[GGA-PBEsol] ordered PbS₀.₆Te₀.₄ [R3̄m], (112̄0) face, t_film = 6.5 Å: work function = 4.32 eV
[GGA-PBE] ReSTe [P6₃mc], 2D form, number of layers: 2 (remark: doubtful): work function = 2.90 eV
[LDA] ordered Sn₀.₂₅Si₀.₂₅Ge₀.₅ [C2/m], (100) face, H-capped slab of thickness 20.5 Å: work function = 4.36 eV
[GGA-PBE] VTiGeSi₃ [C2], (100) face, t_film = 6.2 Å: work function = 4.28 eV
[GGA-PBEsol] Li2AuGa [F-43m], (110) surface, 6.5 Å film: work function = 3.77 eV
[GGA-PBE] fcc nickel, (001) face, t_film = 3.5 Å: work function = 5.02 eV [lab value: work function 5.22 eV ((001) face)]
[GGA-PBEsol] CoFe₄ [I4/mmm], (001) face, t_film = 21.1 Å: work function = 4.04 eV
[GGA-PBE] Ru₂HfSrGe₂ [Pmn2₁], (100) face, t_film = 8.8 Å: work function = 3.30 eV
[r²SCAN] Ga₂ZrScGe₂ [Amm2], (010) face, t_film = 9.7 Å: work function = 4.10 eV
[LDA] Hg₂La [P6/mmm], (112̄0) face, t_film = 7.5 Å: work function = 4.10 eV
[rev-vdW-DF2] AuGa, (001) film, about 9 Å thick, with In for the outermost Ga (remark: doubtful): work function = 4.36 eV
[GGA-PBEsol] ZnPt₃, (111) surface slab, ca. 9 Å thick: work function = 5.32 eV
[GGA-PBE] Pd₂Pt [I4/mmm], (001) face, t_film = 11.9 Å: work function = 5.08 eV
[GGA-PBEsol] Co₄Rh [I4/m], (110) face, t_film = 7.9 Å: work function = 4.31 eV
[r²SCAN+SOC] alpha-molybdenum diboride, (112̄0) face, t_film = 6.0 Å: work function = 5.33 eV
[PW91] InBi [P4/nmm], (100) surface, 7.4 Å film: work function = 4.04 eV